1. wurtzite aluminium nitride, complex formed by substitutional zirconium on the aluminum site and substitutional titanium on the aluminum site (Zr_Al–Ti_Al), charge +1, spin 1/2, about Cs symmetry, nucleus: Ti with 4 N at 1.94 to 2.07 Å, part of the defect and with the most spin: PBEsol on HSE06 geometries (remark: not checked against measurements) CQ(⁴⁷Ti) -22.9 MHz
2. tetragonal SrTiO3 in I4/mcm, Pd on Ti's site, charge -2, spin 1, about Ci symmetry, nucleus: Ti with 6 O at 1.80 to 2.02 Å, 3.89 Å from the atom with the most spin, mean of 2 alike: r2SCAN on HSE06 geometries (remark: not checked against measurements; some of the distortion may be the host's own) CQ(⁴⁷Ti) -27.2 MHz
3. rutile TiO2 in P42/mnm, Mn on Ti's site, charge +1, spin 2, about C1 symmetry, nucleus: Ti with 6 O at 1.91 to 2.07 Å, 2.92 Å from the atom with the most spin, mean of 2 alike: PBEsol on HSE06 geometries (remark: not checked against measurements; a lower, rearranged state exists) CQ(⁴⁷Ti) -19.7 MHz